Calculated properties

When GdMg$_8$Ru in P4/mmm is calculated with DFT (r2SCAN), the D$_{calc}$ is 3.41 g/cm3, the signed distance to the hull of all other phases (positive above) is 44 meV atom⁻¹, the E$_{coh}$ per atom is 2.44 eV atom⁻¹ and the N(E$_F$) is 0.38 per eV per atom.
When Mg$_2$MoO$_4$ in Cmmm is calculated with r2SCAN+U, the D$_{calc}$ is 4.37 g/cm3.
When Li$_{14}$O$_{14}$Pb$_3$Rb$_2$ in Immm is calculated with DFT (r2SCAN), the D$_{calc}$ is 4.98 g/cm3, the signed distance to the hull of all other phases (positive above) is -20 meV atom⁻¹ and the E$_{coh}$ per atom is 3.94 eV atom⁻¹.
When GdMgIr4 in F-43m is calculated with DFT (r2SCAN), the D$_{calc}$ is 15.25 g/cm3, the signed distance to the hull of all other phases (positive above) is 24 meV atom⁻¹, the E$_{coh}$ per atom is 6.26 eV atom⁻¹ and the N(E$_F$) is 0.92 per eV per atom.
When CdHgTe$_2$ in Cmmm is calculated with r2SCAN+rVV10, the D$_{calc}$ is 6.45 g/cm3 and the E$_{coh}$ per atom is 2.05 eV atom⁻¹.
We ran DFT (r2SCAN) on CrISe in Pmmn and found that its D$_{calc}$ is 4.92 g/cm3 and its E$_{coh}$ per atom is 3.18 eV atom⁻¹.
When ScZrAsTe in P63mc is calculated with DFT (r2SCAN), the D$_{calc}$ is 6.23 g/cm3, the E$_{coh}$ per atom is 5.09 eV atom⁻¹ and the N(E$_F$) is 0.304 per eV per atom.
When MnSi$_5$Th$_2$ in Amm2 is calculated with DFT (r2SCAN), the D$_{calc}$ is 7.44 g/cm3, the E$_{coh}$ per atom is 5.31 eV atom⁻¹ and the N(E$_F$) is 0.479 per eV per atom.
When Rh$_4$Sb$_9$Te$_4$Y$_{13}$ in R3 is calculated with DFT (r2SCAN), the D$_{calc}$ is 6.32 g/cm3, the signed distance to the hull of all other phases (positive above) is 23 meV atom⁻¹, the E$_{coh}$ per atom is 4.91 eV atom⁻¹ and the N(E$_F$) is 0.13 per eV per atom.
When H$_5$LaLiRb$_2$ in P4/nmm is calculated with DFT (PBE), the D$_{calc}$ is 3.27 g/cm3, the signed distance to the hull of all other phases (positive above) is 23 meV atom⁻¹, the E$_{coh}$ per atom is 2.44 eV atom⁻¹ and the N(E$_F$) is 0.13 per eV per atom.
When Zr6FeIn2 in P-62m is calculated with BEEF-vdW, the D$_{calc}$ is 7.06 g/cm3 and the N(E$_F$) is 1.44 per eV per atom.
When Cr$_4$Mn$_2$SeTe$_7$ in R3m is calculated with DFT (r2SCAN), the D$_{calc}$ is 5.76 g/cm3, the signed distance to the hull of all other phases (positive above) is 9 meV atom⁻¹, the E$_{coh}$ per atom is 3.32 eV atom⁻¹ and the N(E$_F$) is 0.05 per eV per atom.
When CoSn(BO3)2 in R-3 is calculated with DFT (PBE), the D$_{calc}$ is 4.94 g/cm3, the signed distance to the hull of all other phases (positive above) is 43 meV atom⁻¹ and the E$_{coh}$ per atom is 5.75 eV atom⁻¹.
We ran DFT (r2SCAN) on FeKMgTe$_3$ in Cmcm and found that its D$_{calc}$ is 4.38 g/cm3, its signed distance to the hull of all other phases (positive above) is 49 meV atom⁻¹ and its E$_{coh}$ per atom is 3.06 eV atom⁻¹.
We ran r2SCAN+rVV10 on rock-salt cesium bromide and found that its D$_{calc}$ is 3.75 g/cm3 and its E$_{coh}$ per atom is 3.15 eV atom⁻¹. When CsBr (Pm-3m) is measured, the cohesive energy is 139.7 kcal/mol, or 3.029 eV per atom. When CsBr (cubic, Pm-3m) is measured, the density is 4.44 g/cm³.
We ran r2SCAN+rVV10 on thallium indium disulfide-II and found that its D$_{calc}$ is 6.69 g/cm3, its signed distance to the hull of all other phases (positive above) is -27 meV atom⁻¹ and its E$_{coh}$ per atom is 3.50 eV atom⁻¹.
We ran r2SCAN+rVV10 on BiOsSe in P21/c and found that its D$_{calc}$ is 12.52 g/cm3, its signed distance to the hull of all other phases (positive above) is 199 meV atom⁻¹ and its E$_{coh}$ per atom is 4.66 eV atom⁻¹. Measurements on BiOsSe (P21/c) find a density of 12.54 g/cm³ (arsenopyrite type, 298 K, X-ray density).
We ran DFT (PBEsol) on CoH$_3$Th in Cmcm and found that its D$_{calc}$ is 9.71 g/cm3 and its N(E$_F$) is 0.35 per eV per atom.
When Ag$_2$GeS$_3$ in Cmc2$_1$ is calculated with DFT (PBE), the D$_{calc}$ is 4.63 g/cm3, the signed distance to the hull of all other phases (positive above) is -13 meV atom⁻¹ and the E$_{coh}$ per atom is 3.22 eV atom⁻¹. In experiments on it, the density is 4.828 g/cm³ (orthorhombic, calculated from lattice parameters, X-ray).
When CsS in P-62m is calculated with DFT (r2SCAN), the D$_{calc}$ is 3.40 g/cm3, the signed distance to the hull of all other phases (positive above) is 8 meV atom⁻¹ and the E$_{coh}$ per atom is 2.94 eV atom⁻¹. In the lab, CsS (Immm) shows a density of 3.83 g/cm³.
When CoK$_2$O$_3$ in Cmcm is calculated with r2SCAN+U, the D$_{calc}$ is 3.43 g/cm3 and the signed distance to the hull of all other phases (positive above) is 33 meV atom⁻¹.
When CaO$_4$Ti$_2$ in I4$_1$22 is calculated with DFT (r2SCAN), the D$_{calc}$ is 4.07 g/cm3 and the E$_{coh}$ per atom is 6.41 eV atom⁻¹.
We ran DFT (r2SCAN) on NaNiTiF7 in Imma and found that its D$_{calc}$ is 3.07 g/cm3, its signed distance to the hull of all other phases (positive above) is 25 meV atom⁻¹ and its E$_{coh}$ per atom is 4.79 eV atom⁻¹.
When CrLiMnO$_4$ in Imma is calculated with DFT (r2SCAN), the D$_{calc}$ is 4.34 g/cm3 and the E$_{coh}$ per atom is 5.12 eV atom⁻¹.
We ran DFT (PBE) on Rh$_6$ThU in Fm$\bar{3}$m and found that its D$_{calc}$ is 13.41 g/cm3, its signed distance to the hull of all other phases (positive above) is 5 meV atom⁻¹, its E$_{coh}$ per atom is 6.54 eV atom⁻¹ and its N(E$_F$) is 1.05 per eV per atom.
We ran DFT (PBE) on lithium antimonate in Pnna and found that its D$_{calc}$ is 5.19 g/cm3, its signed distance to the hull of all other phases (positive above) is -56 meV atom⁻¹ and its E$_{coh}$ per atom is 4.38 eV atom⁻¹.
We ran DFT (r2SCAN) on CsH$_2$In in Cmcm (ISPIN = 1) and found that its D$_{calc}$ is 3.90 g/cm3 and its E$_{coh}$ per atom is 2.20 eV atom⁻¹.
When O$_{11}$V$_5$ in P$\bar{1}$ is calculated with r2SCAN+U, the D$_{calc}$ is 3.52 g/cm3 and the signed distance to the hull of all other phases (positive above) is 25 meV atom⁻¹.
When AlH$_2$S$_4$Sc in P1 is calculated with r2SCAN+rVV10, the D$_{calc}$ is 2.19 g/cm3, the signed distance to the hull of all other phases (positive above) is 35 meV atom⁻¹ and the E$_{coh}$ per atom is 4.23 eV atom⁻¹.
When CdCsNaO$_2$ in C2/c is calculated with DFT (r2SCAN), the D$_{calc}$ is 5.27 g/cm3, the signed distance to the hull of all other phases (positive above) is -29 meV atom⁻¹ and the E$_{coh}$ per atom is 3.02 eV atom⁻¹.
When BeC2N4H2 in I-4 is calculated with DFT (PBE), the D$_{calc}$ is 0.65 g/cm3 and the E$_{coh}$ per atom is 5.23 eV atom⁻¹.
We ran r2SCAN+U on Cr$_2$O$_{11}$Si$_4$ in R3 and found that its D$_{calc}$ is 2.96 g/cm3 and its signed distance to the hull of all other phases (positive above) is 30 meV atom⁻¹.